With DFT-r2SCAN, we obtain for the point defect O_{F} in cubic calcium fluoride (charge -1, Td symmetry, atom: the defect's O, with 4 Ca as neighbours) an on-site IFC along the stiffest principal axis (rest of the lattice fixed) of 10.7 eV/Å², an on-site force constant along the intermediate principal axis (all other atoms fixed) of 10.5 eV/Å² and an on-site IFC (softest axis, other atoms fixed) of 10.4 eV/Å². With r2SCAN+rVV10, we obtain for the band of the rock of GeH3 bonded to Ge (2 modes per cell) at the reacting site before the step GeH3* → GeH* + H2(g) (at the two atoms of one dimer (Ge-GeH3 and Ge-H)) on otherwise H-covered Ge(001)-2×1 (2.6 nm² cell) (remark: not checked against measurements) an IR band intensity per simulation cell (electric field along the surface normal) of 0.6 km/mol. With PBEsol + non-self-consistent spin-orbit coupling on rescaled r2SCAN geometries, we obtain for a free-standing (001) nanofilm (thickness 1.11 nm) of tetragonal Al3Hf in I4/mmm (D0_22, 5-layer slab with Al termination on both sides, T = 300 K, transport along [010]) (remark: not checked against measurements) a ballistic conductance per unit width at E − E_F = -0.2 eV of 6.23 G₀/nm, a ballistic conductance per unit width at E − E_F = -0.1 eV of 6.17 G₀/nm, a ballistic conductance per unit width at E − E_F = +0.1 eV of 6.61 G₀/nm and a ballistic conductance per unit width at E − E_F = +0.2 eV of 5.65 G₀/nm. Calculations on the point defect Ni_{Si} in 4H-silicon carbide in P63mc (hexagonal Si position in the 4H lattice, charge q = -2, 2 unpaired e⁻) with HSE06 (partly with r2SCAN force constants) + T-matrix (remark: not checked against measurements; the defect's scattering is probably a little low; a charged defect's resonance can depend on the cell's size; leaves out scattering by the defect's spin or reorientation; from a small supercell, whose images affect the defect strongly) yield a frequency of the lowest phonon-scattering resonance, sharp or broad, determined from scattering phase shifts of 5.0 THz.